Relaxed structures from a DFT study of an O vacancy near the interface of Al2O3 on In0.5Ga0.5As(110)

They can include metastable forms and reference structures, such as a clean host or a free molecule. Learned potentials proposed many of the starting structures, and made any amorphous part.

A periodic cell (Al60As54Ga30H4In24O89), relaxed in HSE06:
261
Lattice="11.849 0 0 0 12.4576 0 0.4713 -0.3127 30.4117" pbc="T T T"
As 1.853 4.305 0.094
As 1.695 8.341 0.125
As 7.364 8.289 0.176
As 7.769 4.114 0.441
As 1.976 0.286 0.512
Ga 3.25 6.369 0.466
Ga 3.357 2.491 0.62
Ga 8.891 6.452 0.583
Ga 9.059 9.955 0.633
Ga 9.064 1.896 0.65
Ga 2.853 10.382 0.722
As 7.831 12.235 0.81
H 8.68 12.223 2.067
In 0.377 4.211 2.281
In 0.355 8.261 2.396
In 0.227 0.045 2.509
As 10.504 6.235 2.467
In 6.146 8.309 2.482
As 10.575 10.314 2.547
As 10.557 2.156 2.568
In 6.235 4.28 2.59
As 4.534 6.265 2.596
As 4.478 10.355 2.569
In 5.969 0 2.682
As 4.646 2.214 2.655
As 1.769 4.189 4.543
As 1.807 0.012 4.603
As 7.718 0.016 4.646
Ga 9.107 2.102 4.63
Ga 9.17 6.27 4.598
As 1.806 8.276 4.586
As 7.751 8.325 4.562
Ga 9.12 10.393 4.604
Ga 3.14 2.13 4.653
As 7.792 4.204 4.658
Ga 3.207 6.226 4.652
Ga 3.136 10.366 4.652
In 0.211 0.016 6.687
In 6.132 0.015 6.742
As 4.53 2.091 6.713
As 10.46 2.08 6.701
In 0.201 4.16 6.65
In 6.146 4.16 6.713
As 4.551 6.229 6.712
As 10.47 6.242 6.7
In 0.205 8.315 6.66
In 6.156 8.302 6.66
As 4.551 10.379 6.673
As 10.467 10.397 6.675
As 1.784 8.309 8.741
Ga 3.164 10.377 8.732
Ga 9.087 10.387 8.747
As 1.796 -0.001 8.763
As 7.717 0.005 8.812
Ga 3.151 2.086 8.798
Ga 9.091 2.075 8.788
As 7.724 4.146 8.796
As 1.775 4.153 8.751
Ga 3.149 6.229 8.756
Ga 9.093 6.226 8.783
As 7.729 8.301 8.752
In 0.194 -0.008 10.848
As 4.525 6.208 10.8
In 0.191 8.303 10.834
In 6.12 8.276 10.827
As 4.55 10.366 10.764
As 10.431 10.376 10.813
In 6.103 0.01 10.89
As 4.502 2.07 10.887
As 10.442 2.068 10.866
In 0.2 4.131 10.862
In 6.116 4.133 10.874
As 10.454 6.211 10.866
Ga 3.209 10.359 12.829
Ga 8.977 10.385 12.83
As 1.798 -0.054 12.917
Ga 9.043 2.063 12.94
As 1.81 4.123 12.935
Ga 3.16 6.206 12.854
Ga 9.066 6.207 12.945
As 1.806 8.293 12.886
As 7.674 8.259 12.927
As 7.648 0.021 12.989
Ga 3.162 2.033 13.005
As 7.67 4.144 12.98
As 4.65 10.419 14.819
In 11.895 -0.091 14.872
In 12.009 8.361 14.937
As 10.312 10.311 14.853
As 10.495 2.071 14.954
In 12.079 4.122 15.021
As 4.426 6.182 14.962
As 10.489 6.206 14.998
In 6.049 8.232 15.008
As 4.492 2.02 15.146
In 6.041 4.103 15.07
In 6.281 0.026 15.28
Ga 2.646 6.443 16.68
Ga 3.131 10.354 16.71
As 1.673 -0.087 16.893
As 7.915 3.877 16.945
Ga 8.931 10.275 16.91
Ga 2.826 2.043 17.03
Ga 9.038 6.052 17.002
As 7.582 8.087 17.149
As 1.485 8.531 17.122
Ga 9.565 1.829 17.259
As 1.501 4.256 17.316
As 7.829 0.001 17.423
H 4.126 10.524 17.939
H 7.106 4.023 18.214
O 3.584 6.573 18.334
O 10.292 9.953 18.296
O 10.791 2.793 18.453
O 3.371 1.423 18.92
O 9.951 5.517 18.858
O 10.433 0.444 19.059
Al 11.306 4.406 19.118
O 4.957 4.004 19.179
Al 10.934 11.305 19.227
Al 2.062 0.109 19.283
Al 3.765 5.226 19.421
O 5.13 8.951 19.549
Al 3.817 7.786 19.582
Al 6.997 8.387 19.612
Al 9.682 9.052 19.716
O 7.992 9.822 19.715
O 0.76 11.15 19.689
O 8.705 7.601 19.845
Al 11.115 1.785 19.968
Al 3.981 2.636 20.036
O 6.221 11.534 20.076
O 3.165 11.196 20.211
O 1.058 1.337 20.262
O 2.743 4.044 20.262
Al 8.96 5.975 20.257
O 2.242 8.303 20.33
Al 4.827 10.542 20.29
O 0.663 5.649 20.417
O 5.889 2.25 20.481
Al 6.198 3.963 20.453
O 7.314 5.318 20.549
O 4.476 6.45 20.54
Al 1.83 10.054 20.497
O 10.873 3.563 20.744
O 11.203 8.462 20.662
Al 6.252 0.62 20.812
O 10.023 10.685 20.762
Al 8.054 11.147 20.798
Al 0.73 7.347 20.909
O 7.982 0.469 21.15
O 6.673 7.876 21.392
Al 1.619 4.583 21.521
Al 5.881 6.276 21.63
O 10.59 1.175 21.705
O 3.491 2.092 21.71
Al 1.791 1.752 21.802
O 9.782 5.873 21.879
O 5.405 4.471 21.961
Al 11.114 9.879 21.974
O 5.162 0.366 22.121
O 1.097 9.878 22.091
O 5.001 10.09 22.055
Al 8.938 1.372 22.265
Al 10.158 4.137 22.266
O 7.743 10.426 22.434
O 1.101 3.171 22.542
Al 6.454 9.18 22.555
O 8.672 3.103 22.653
O 2.564 5.434 22.731
O 0.512 7.026 22.711
O 1.312 0.475 22.923
Al 4.763 1.937 23.038
Al 10.582 7.09 23.012
Al 11.393 0.376 23.056
O 5.127 6.567 23.191
O 10.382 8.818 23.209
Al 4.727 11.489 23.182
O 10.956 11.195 23.268
Al 4.246 5.005 23.368
Al 1.957 9.725 23.645
O 8.858 0.398 23.741
O 11.076 4.275 23.746
O 3.076 11.079 23.72
O 2.826 8.203 23.845
O 6.386 1.924 23.918
Al 1.889 6.616 23.941
Al 7.9 11.339 23.999
O 4.19 3.389 24.066
Al 7.509 3.261 24.157
O 6.12 8.661 24.191
O 6.183 11.589 24.196
O 4.11 0.792 24.326
Al 0.447 2.862 24.328
Al 2.37 0.282 24.386
O 11.088 1.484 24.395
Al 4.448 7.639 24.407
O 10.059 6.606 24.606
Al 10.707 10.007 24.592
O 6.833 4.698 24.738
O 0.682 9.733 24.841
O 3.51 6.026 24.908
O 1.988 2.015 24.959
O 8.882 10.251 24.986
Al 9.438 1.244 25.238
Al 5.858 0.575 25.28
Al 11.184 5.229 25.265
O 8.714 2.859 25.412
O 0.819 6.325 25.405
Al 3.6 2.617 25.535
O 12.045 3.718 25.88
Al 6.495 8.413 25.907
O 1.859 11.961 25.878
O 7.604 0.362 25.965
O 7.465 6.934 26.149
Al 9.222 6.935 26.128
O 4.742 8.178 26.129
O 4.884 11.498 26.341
Al 6.707 5.258 26.364
O 10.845 10.443 26.387
O 4.976 1.776 26.466
Al 0.786 10.595 26.481
Al 3.627 5.577 26.625
O 2.93 3.894 26.694
O 10.063 5.494 26.725
Al 9.008 10.04 26.779
Al 3.24 11.389 26.849
O 9.939 1.309 26.926
O 7.134 9.721 26.906
O 2.382 9.825 27.046
O 5.216 5.467 27.114
Al 8.805 3.006 27.207
Al 0.975 6.837 27.212
O 9.548 8.332 27.153
Al 1.284 3.621 27.271
O 2.748 6.971 27.39
Al 3.596 8.573 27.474
O 7.497 4.194 27.575
Al 5.796 10.65 27.629
Al 7.886 0.265 27.705
O 0.663 5.16 27.965
O 9.017 11.381 27.994
O 3.275 0.269 28.054
Al 4.925 1.029 28.093
O 0.893 2.02 28.063
O 0.487 11.647 28.081
Al 10.984 1.819 28.221
O 6.256 -0.234 28.346
O 7.865 1.9 28.307
O 10.246 3.436 28.32
Al 10.772 5.13 28.307
O 4.614 9.659 28.404
Al 10.847 8.115 28.457
Al 1.607 0.451 28.7
Al 10.675 11.42 28.749
Al 6.788 3.182 28.968
O 5.246 2.301 29.28
O 10.397 6.508 29.325
O 10.642 9.705 29.365
O 10.665 0.671 29.507
H 4.846 6.088 29.777

A periodic cell (Al60As54Ga30H4In24O90), relaxed in r2SCAN:
262
Lattice="11.849 0 0 0 12.4576 0 0.4713 -0.3127 30.4117" pbc="T T T"
As 1.852 4.342 0.056
As 1.701 8.373 0.121
As 7.353 8.334 0.171
As 7.753 4.183 0.412
As 1.988 0.305 0.477
Ga 3.244 6.408 0.455
Ga 9.047 1.962 0.645
Ga 3.355 2.52 0.574
Ga 8.892 6.516 0.592
Ga 8.979 10.045 0.703
Ga 2.881 10.404 0.679
As 7.771 12.317 0.792
H 8.615 12.333 2.05
In 0.372 4.245 2.251
In 0.348 8.31 2.38
In 0.23 0.079 2.481
As 10.501 6.275 2.459
In 6.122 8.332 2.482
As 10.547 2.191 2.557
As 4.619 2.261 2.632
In 6.228 4.317 2.579
As 4.51 6.29 2.591
As 4.466 10.387 2.556
As 10.551 10.36 2.564
In 5.94 0.045 2.701
As 1.755 4.22 4.527
As 1.801 0.043 4.587
Ga 9.101 2.129 4.628
Ga 3.126 2.165 4.638
As 7.788 4.23 4.649
Ga 3.189 6.255 4.647
Ga 9.159 6.298 4.592
As 1.793 8.307 4.579
As 7.746 8.353 4.553
Ga 3.124 10.394 4.638
Ga 9.11 10.426 4.617
As 7.709 0.048 4.653
In 0.188 4.182 6.641
In 0.204 0.038 6.678
In 6.117 0.038 6.747
As 4.512 2.115 6.702
As 10.446 2.101 6.7
In 6.136 4.181 6.708
As 4.533 6.25 6.705
As 10.455 6.264 6.694
In 0.195 8.337 6.659
In 6.144 8.322 6.652
As 4.535 10.4 6.662
As 10.453 10.42 6.681
As 1.767 4.168 8.743
As 1.78 8.322 8.74
As 7.723 8.315 8.744
Ga 3.155 10.39 8.725
Ga 9.076 10.402 8.749
As 1.792 0.014 8.755
As 7.71 0.019 8.814
Ga 3.141 2.103 8.791
Ga 9.08 2.089 8.79
As 7.717 4.16 8.795
Ga 3.14 6.242 8.752
Ga 9.083 6.24 8.779
In 0.184 0.001 10.841
As 4.512 6.211 10.796
In 0.182 8.307 10.835
In 6.111 8.28 10.822
As 4.538 10.372 10.756
As 10.419 10.383 10.811
In 6.093 0.017 10.893
As 4.489 2.077 10.88
As 10.425 2.075 10.87
In 0.19 4.137 10.858
In 6.111 4.138 10.881
As 10.438 6.217 10.862
Ga 3.201 10.355 12.821
Ga 8.968 10.384 12.826
As 1.801 -0.055 12.906
As 1.803 4.12 12.931
Ga 3.154 6.2 12.852
Ga 9.057 6.205 12.946
As 1.804 8.289 12.886
As 7.669 8.259 12.921
As 7.643 0.02 12.991
Ga 3.156 2.036 13
Ga 9.035 2.062 12.955
As 7.663 4.143 12.994
As 10.303 10.304 14.842
As 4.626 10.411 14.818
In 11.891 -0.098 14.856
In 12 8.352 14.939
As 10.48 2.056 14.974
In 12.073 4.105 15.025
As 4.417 6.174 14.958
As 10.482 6.193 14.994
In 6.038 8.227 15
As 4.481 2.014 15.145
In 6.043 4.096 15.101
In 6.267 0.014 15.281
Ga 2.642 6.439 16.671
Ga 3.111 10.354 16.713
As 1.644 -0.095 16.904
Ga 8.921 10.256 16.894
Ga 2.816 2.029 17.025
As 7.934 3.836 16.97
Ga 9.041 6.02 16.998
As 7.583 8.057 17.131
As 1.476 8.52 17.127
Ga 9.608 1.762 17.312
As 1.512 4.252 17.311
As 7.818 -0.029 17.422
H 4.114 10.532 17.927
H 7.133 4.02 18.242
O 3.585 6.567 18.324
O 10.3 9.952 18.271
O 10.828 2.798 18.462
O 3.376 1.407 18.914
O 9.969 5.512 18.857
O 10.44 0.456 19.027
Al 11.337 4.415 19.131
O 4.963 3.993 19.17
Al 10.94 11.307 19.204
Al 2.068 0.102 19.291
Al 3.768 5.214 19.407
O 5.133 8.945 19.532
Al 3.824 7.776 19.579
Al 7.003 8.376 19.586
Al 9.693 9.046 19.694
O 7.998 9.816 19.68
O 0.757 11.147 19.704
O 8.715 7.595 19.832
Al 11.127 1.788 19.978
Al 3.985 2.622 20.03
O 6.219 11.524 20.067
Al 8.968 5.968 20.249
O 3.166 11.198 20.215
O 1.064 1.333 20.269
O 2.746 4.03 20.257
O 2.252 8.299 20.331
Al 4.824 10.533 20.282
Al 6.212 3.943 20.441
O 0.666 5.631 20.404
O 5.883 2.231 20.476
O 7.323 5.308 20.537
O 4.481 6.434 20.533
Al 1.835 10.052 20.519
O 11.216 8.464 20.637
O 10.025 10.694 20.741
Al 6.242 0.604 20.821
O 10.884 3.557 20.759
Al 8.055 11.145 20.76
Al 0.736 7.339 20.886
O 7.98 0.465 21.136
O 6.68 7.864 21.365
Al 1.63 4.566 21.523
Al 5.895 6.261 21.616
O 10.59 1.152 21.697
O 3.491 2.078 21.706
Al 1.792 1.738 21.818
O 9.784 5.871 21.876
O 5.423 4.451 21.958
Al 11.114 9.885 21.959
O 4.993 10.072 22.045
O 5.15 0.34 22.13
O 1.097 9.865 22.109
Al 8.936 1.361 22.257
Al 10.153 4.134 22.273
O 7.736 10.419 22.392
Al 6.455 9.165 22.525
O 8.664 3.095 22.639
O 1.108 3.163 22.562
O 2.594 5.423 22.717
O 0.522 7.016 22.692
O 1.308 0.455 22.927
Al 4.745 1.909 23.045
Al 10.586 7.096 22.994
Al 11.389 0.368 23.065
O 5.152 6.562 23.178
O 10.36 8.819 23.169
Al 4.714 11.458 23.192
O 10.967 11.182 23.273
Al 4.282 4.987 23.375
O 8.847 0.384 23.735
Al 1.94 9.688 23.678
O 3.068 11.041 23.739
O 11.067 4.275 23.759
O 2.853 8.181 23.841
O 6.375 1.907 23.916
Al 1.916 6.607 23.904
Al 7.895 11.314 23.954
Al 7.495 3.255 24.139
O 4.172 3.365 24.065
O 6.133 8.673 24.17
O 6.184 11.579 24.199
O 4.081 0.769 24.343
Al 2.325 0.236 24.416
O 11.07 1.486 24.392
Al 0.437 2.854 24.354
Al 4.482 7.629 24.407
O 10.082 6.637 24.606
Al 10.704 9.99 24.586
O 6.804 4.697 24.707
O 3.561 5.999 24.91
O 0.653 9.585 24.865
O 8.85 10.215 24.948
O 1.962 1.982 24.991
Al 9.418 1.234 25.246
Al 5.864 0.563 25.284
Al 11.189 5.244 25.264
O 8.706 2.867 25.394
O 0.859 6.31 25.368
Al 3.584 2.581 25.533
O 12.044 3.735 25.904
Al 6.529 8.451 25.884
O 1.77 11.857 25.866
O 7.611 0.385 25.985
O 7.476 6.948 26.111
Al 9.233 6.99 26.123
O 4.795 8.157 26.132
Al 6.744 5.269 26.337
O 10.798 10.478 26.351
O 4.874 11.466 26.352
O 4.984 1.771 26.462
Al 3.7 5.529 26.621
Al 0.747 10.277 26.606
O 2.937 3.881 26.696
O 10.106 5.577 26.739
Al 8.991 10.1 26.751
Al 3.2 11.384 26.779
O 9.955 1.379 26.928
O 7.132 9.768 26.894
O 2.49 9.779 27.045
Al 1.124 6.819 27.099
Al 8.835 3.01 27.196
O 5.273 5.398 27.151
O 9.466 8.38 27.188
Al 1.291 3.648 27.299
O 2.848 6.926 27.394
O 7.561 4.231 27.55
O 12.125 8.261 27.537
Al 3.686 8.539 27.511
Al 7.848 0.288 27.734
Al 5.784 10.645 27.661
O 0.673 5.255 27.933
O 3.249 0.269 27.998
O 9.009 11.43 27.995
Al 4.895 1.037 28.091
O 0.903 2.021 28.061
O 0.479 11.555 28.137
Al 10.997 1.865 28.233
O 7.859 1.933 28.309
O 10.276 3.491 28.331
Al 10.785 5.191 28.321
O 6.225 -0.219 28.363
Al 10.683 8.262 28.535
O 4.709 9.575 28.487
Al 1.588 0.41 28.661
Al 10.652 11.472 28.783
Al 6.775 3.234 28.926
O 5.231 2.335 29.26
O 10.454 6.614 29.301
O 10.666 0.716 29.516
O 10.553 9.793 29.457
H 4.844 6.126 29.776
